compound & space group & case & method & result \\
\hline
CdO$_{2}$Sn & P4mm, #99 & - & PBE+D3(BJ) & volume 17.0 Å³/atom \\
C$_{2}$Hf$_{4}$N$_{3}$Zr & Imm2, #44 & +3% isotropic strain within the (001) plane & GGA-PBE & density of states within about 0.2 eV of the Fermi level 0.252 states/eV per atom; mean in-plane stress, positive in tension 14.85 GPa \\
HgPb$_{3}$Te$_{4}$ & R3m, #160 & - & MACE-MPA-0 (machine-learned potential) & energy of formation -0.23 eV/atom \\
AlInO$_{3}$ & R3c, #161 & - & HSE06@PBE & computed band gap 4.28 eV \\